DFT results

Calculations on Li1 Pb1 Rh1 Ti1 in F4̄3m, no. 216 with WC (remark: doubtful) yield a hole mass (harmonic mean over directions) of 0.964 m_e. With LMBJ, we obtain for Al4AsP3 in Pmm2 a hole mass (harmonic mean over directions) of 0.522 m_e. With r2SCAN, we obtain for Cl6 Hf1 Mn1 in R3̄, no. 148 (remark: doubtful) a hole mass (harmonic mean over directions) of 1.396 m_e. Calculations on Mg4ZnSe5 in I4/m with r2SCAN+D3(BJ) (remark: doubtful) yield a hole mass (harmonic mean over directions) of 0.588 m_e.